Simulation summary

At the a mean-field microkinetic model on r2SCAN+rVV10//rev-vdW-DF2 (worse than guessing on published processes) level, an AB-type thermal ALD process for RuAl (A = Ru(CO)₅, B = AlH₃(N(CH₃)₃)) on RuAl(100) with Al termination (doses: 10 Pa for 2 s then 100 Pa for 10 s, with 5 s purges) (remark: this model missed its lab check; growth from the precursor alone may be false; the model has no sink for the precursor's carbon, so any that stays limits growth; some by-products' volatility is assumed; the cycles deposit an excess of the co-reactant's metal, with solid Al2O3 favoured; the co-reactant alone keeps depositing its own metal) shows a net Al growth per cycle (300 °C) of 20 atoms/nm², a net Ru growth per cycle (300 °C) of 0.00 atoms/nm², a net Al growth per cycle (400 °C) of 1600 atoms/nm² and a net Ru growth per cycle (400 °C) of 0.00 atoms/nm².